| crystal | symmetry | case | method | result |
|---|---|---|---|---|
| SnGe₂Si₃N₈ | Pm | Al_Si center (site 2 of 3), 1/9 substitution | HSEsol | theoretical largest eigenvalue gap in the neighborhood of the Fermi level 3.043 eV; theoretical energy of the lowest unoccupied state relative to the highest occupied state 0.000 eV; total spin magnetic moment of the cell 1 μ_B; largest single-site spin moment (m_max) 0.228 μ_B |
| AgHf₂N₃ | R3̄m | - | PBEsol | a 3.266 Å; lattice parameter c 26.21 Å; theoretical density 10.43 g/cm3; mean nearest-neighbour (NN) spacing 2.120 Å; minimum atomic pair distance r_min 2.065 Å |